compound, system, functional, remark, ΔΔE_ads vs. clean surface (positive = weaker binding) [eV]
MoH2Cp2 adsorbed on Mo(321) precovered with 10.8 H per nm², 1.67 nm² cell, RPBE//rev-vdW-DF2, "the same calculation in rev-vdW-DF2 missed its lab check on clean surfaces; an adsorbate's ring lies on the surface, and has nearly left its metal; it may split as it lands", 1.88